* bare monoclinic ZrO2(-111), C atom (in C6H18HfN3; bonded to 3 H and N; one of 6 alike) of the adsorbed product of the step Hf(NMe2)4 → Hf(NMe2)3* + NMe2*, coverage 0.75 per nm²: PBEsol ΔSCF on r2SCAN+rVV10 geometries (remark: not checked against measurements; the product may have lower forms) C 1s core-level shift (CLS) vs. C bonded to 3 H and N in gas-phase TDMAH, averaged over 8 such atoms -0.10 eV
* low-cristobalite SiO2 (101) facet terminated by single silanols at 4.9/nm², C atom (in a molecule with no bond to the surface; bonded to O and 2 C; one of 2 alike) of intact adsorbed 2,2,6,6-tetramethyl-3,5-heptanedione (enol), 0.61 nm⁻² coverage: r2SCAN ΔSCF on r2SCAN+rVV10 geometries (remark: not checked against measurements) core-level C 1s binding-energy shift (relative to C bonded to O and 2 C in gaseous Hthd, a mean over 2 such atoms) 0.45 eV, initial-state part of the C 1s shift (relative to C bonded to O and 2 C in gaseous Hthd, a mean over 2 such atoms) 1.14 eV, final-state (screening) part of the C 1s shift (relative to C bonded to O and 2 C in gaseous Hthd, a mean over 2 such atoms) -0.69 eV
* chlorinated α-Al2O3(0001), with 5.1 terminal Cl and 5.1 bridging OH per nm², C atom (in C6H18N3Zr; bonded to 3 H and N; one of 6 alike) of the adsorbed product of the step O-H* + Zr(NMe2)4 → O-Zr(NMe2)3* + HNMe2, coverage 0.73 per nm²: HSE06 ΔSCF on r2SCAN+rVV10 geometries (remark: not checked against measurements; the product may have lower forms) ΔBE C 1s vs. isolated Zr(NMe2)4 molecule (C bonded to 3 H and N, 8-atom average) 1.51 eV
* bare β-Si3N4(0001), C atom (in C3H8N; bonded to 3 H and N) of the adsorbed product of the step Hf(NEtMe)4 → Hf(NEtMe)3* + NEtMe*, coverage 0.67 per nm²: HSE06 ΔSCF on r2SCAN+rVV10 geometries (remark: not checked against measurements; the surface is metastable, as it has a lower form; the product may have lower forms) core-level C 1s binding-energy shift relative to C bonded to 3 H and N in gaseous Hf(NEtMe)4, a mean over 4 such atoms -0.40 eV
* surface-hydroxylated m-HfO2(-111) (2.3 OH_t and 2.3 OH_br per nm²), C atom (bonded to 3 H and C; 1.9 Å above the adsorbate-free surface's top heavy atom; one of 7 alike) of intact adsorbed Hf(NEt2)4, 0.57 nm⁻² coverage: HSE06 ΔSCF on r2SCAN+rVV10 geometries (remark: not checked against measurements; at best metastable, as a reacted form is lower) core-level C 1s binding-energy shift (relative to C bonded to 3 H and C in gaseous Hf(NEt2)4) -0.78 eV
* SiO2-covered 4H-SiC(1-100), C atom (bonded to 1 C at 1.46 Å and 3 Si at 1.89 to 1.91 Å; bonded to the added C; 0.3 Å into the 4H-SiC from the interface) at interstitial C (charge -1; spin moment 1 μB; 1.1 Å into the amorphous SiO2 from the interface) in a stack: PBEsol ΔSCF on HSE06 geometries (remark: atoms' shifts narrowly missed their lab check; one small model of the interface; the mean of any spin-split line; includes a wider rearrangement of the stack; atoms move off their sites) C 1s XPS chemical shift from the mean binding energy in the defect-free 4H-SiC interior 0.40 eV
* (2×2) adatom and rest-atom reconstruction of bare Si(111), C atom (bonded to 3 H and N; one of 2 alike) of intact adsorbed SiMe3(NMe2), 0.65 nm⁻² coverage: PBEsol ΔSCF on r2SCAN+rVV10 geometries (remark: not checked against measurements; the real surface's full reconstruction is left out) C 1s core-level shift relative to C bonded to 3 H and one N in gas-phase SiMe3(NMe2) 0.34 eV
* bare Pt(111), C atom (in C6H18HfN3; bonded to 3 H and N; one of 6 alike) of the adsorbed product of the step Hf(NMe2)4 → Hf(NMe2)3* + NMe2*, coverage 0.94 per nm²: r2SCAN ΔSCF on r2SCAN+rVV10 geometries (remark: not checked against measurements; the program warned about the relaxation's electronic state; the product may have lower forms; the hole is probably overscreened in this small cell; a charge-transfer final state, so the main line may lie higher) core-level C 1s binding-energy shift (relative to C bonded to 3 H and N in gaseous Hf(NMe2)4, a mean over 8 such atoms, after adding the adsorbate-free surface's work function) 0.50 eV, final-state (screening) part of the C 1s shift (relative to C bonded to 3 H and N in gaseous Hf(NMe2)4, a mean over 8 such atoms, after adding the adsorbate-free surface's work function) -1.38 eV